First-principles data

According to SCAN, Pt5CuP (P4/mmm) (on the lattice of Pt5AgP) has a D(E) averaged from about 0.2 eV below to about 0.2 eV above EF of 0.776 states/eV per atom.

According to rev-vdW-DF2, TaMoN (P4/nmm) (at 6 GPa) has a D(E) averaged from about 0.2 eV below to about 0.2 eV above EF of 0.265 states/eV per atom.